Simulation summary

## PtAuGa2 in Pmc21
optPBE-vdW results
volume per atom: 17.6 Å^3/atom

## Ta2WMo in P4/mmm
r²SCAN results
volume per atom: 16.8 Å^3/atom

## NiPtAl2O8 in Pmmm
BEEF-vdW results
volume per atom: 9.9 Å^3/atom

## TiMo in Pmmn
PBEsol results
volume per atom: 15.7 Å^3/atom

## KC2N5H4O6 in P1
HSE06+D3 results
volume per atom: 11.6 Å^3/atom

## MoCuRu3Ni3 in Pmm2
PBEsol results
volume per atom: 12.4 Å^3/atom

## B2 RhAl in Pm-3m
MACE-MPA-0 (machine-learned potential) results
volume per atom: 13.5 Å^3/atom

## NiSn2 in Fm-3m
LDA results
volume per atom: 19.5 Å^3/atom